Simulation summary

diamond (carbon), Au on a lattice site, charge +2, spin 1/2, about C3v symmetry, nucleus: C with 4 C at 1.52 to 1.54 Å, 5.46 Å from the atom with the most spin, mean of 3 alike by HSE06 hybrid DFT -> smallest-magnitude principal component of the carbon-13 HFC tensor 6.63 MHz, intermediate-magnitude principal value of the ¹³C hyperfine tensor 6.78 MHz, principal ¹³C hyperfine coupling constant of largest magnitude 10.7 MHz, core-polarization contribution to the ¹³C isotropic hyperfine coupling constant -1.16 MHz
3C-SiC (space group F-43m), Mg on Si's site, 3C polytype, charge 0, spin 1, about C3v symmetry, nucleus: C with 3 Si at 1.82 Å and 1 Mg at 2.04 Å, 3.44 Å from the atom with the most spin by HSE06 hybrid DFT -> smallest-magnitude principal component of the carbon-13 HFC tensor -2.50 MHz, intermediate-magnitude principal value of the ¹³C hyperfine tensor -2.50 MHz, principal ¹³C hyperfine coupling constant of largest magnitude -3.78 MHz, core-polarization contribution to the ¹³C isotropic hyperfine coupling constant -0.79 MHz